Computed values

tetragonal Ba₂Au [#140], (100)-oriented surface, 3.9 Å film by r2SCAN+rVV10 => workfunction 2.12 eV